Calculated properties

monoclinic Sn₃TiS₄Te₄ [C2/m, no. 12], S-site Cl (Cl_S), 1 out of 12 by BEEF-vdW → mean density of states in a window of roughly ±0.4 eV centred on E_F 0.410 states/eV per atom
Y2Ir4NiGa3 [C222] by rev-vdW-DF2 → mean density of states in a window of roughly ±0.4 eV centred on E_F 0.651 states/eV per atom